{"compound": "tetragonal Mn2PdAl3", "space_group": "P4/mmm, #123", "system": "spin polarization neglected", "method": "GGA-PBEsol", "lattice parameter along the a axis [Å]": 2.960, "lattice parameter c [Å]": 8.649, "theoretical density [g/cm^3]": 6.514, "mean NN distance [Å]": 2.516}
{"compound": "tetragonal Pt2CoAl4", "space_group": "P4/mmm, #123", "method": "HSE", "atomic volume [Å³ per atom]": 15}
{"compound": "Y6Ir3CoNi2Zn3", "space_group": "Imm2", "method": "PET-MAD-S 1.6 (machine-learned potential)", "atomic volume [Å³ per atom]": 19}
{"compound": "monoclinic Ca5Mg", "space_group": "C2/m, #12", "method": "r²SCAN", "ΔHf [eV per atom]": 0.0}